Simulation summary

crystal, case, functional, remark, principal value of A(⁶⁹Ga) closest to zero [MHz], gallium-69 hyperfine parameter along the principal axis of second-strongest coupling [MHz], largest-magnitude principal value of the ⁶⁹Ga hyperfine tensor [MHz]
α-gallium mononitride, "phosphorus dopant on a nitrogen site, charge +1, spin 1/2, about C1 symmetry, nucleus: Ga with 3 N at 1.93 Å and 1 P at 2.23 Å, 2.23 Å from the atom with the most spin", DFT-HSE06, the isotropic part lacks core polarization, -44.9, -46.7, -50.6